First-principles data

According to r2SCAN+rVV10, polar orthorhombic (Pca21) HfO2 with Y on 9.38% of the cation sites and V on 9.38% of the cation sites (stress-free, one quasi-random Hf26Y3V3O64 cell) has a mean Bader charge on Y atoms of 2.25 e, a mean Bader charge on Hf atoms of 2.73 e, a mean Bader charge on V atoms of 2.37 e and a mean Bader charge on O atoms of -1.32 e.
At the r2SCAN+rVV10 level, vacancy-compensated Y-doped rocksalt ZnO (Y on 4.17% and vacancies on 2.08% of all cation sites) (zero stress, one Zn45Y2O48 special quasirandom structure (SQS)) shows a mean Bader charge on Y atoms of 2.18 e, a mean Bader charge on Zn atoms of 1.33 e and a mean Bader charge on O atoms of -1.34 e.
According to r2SCAN+rVV10, the polar Pca2₁ phase of ZrO2 with 6.25 cat.% Y and 3.12 cat.% Mo (zero stress, one Zr29Y2MoO64 special quasirandom structure (SQS)) has a mean Bader charge on Y atoms of 2.25 e, a mean Bader charge on Zr atoms of 2.69 e, a mean Bader charge on Mo atoms of 2.85 e and a mean Bader charge on O atoms of -1.33 e.
According to r2SCAN+rVV10, yttrium-doped Hf0.5Zr0.5O2, antipolar orthorhombic phase (Pbca), 12.5% of cation sites doped, 3.12% of oxygen sites vacant as compensation (Hf14Zr14Y4O62 SQS supercell, one configuration, matched to the polar phase's (111) plane at -2% biaxial strain, own lowest-energy orientation) has a mean Bader charge on Y atoms of 2.25 e, a mean Bader charge on Hf atoms of 2.72 e, a mean Bader charge on Zr atoms of 2.68 e and a mean Bader charge on O atoms of -1.36 e.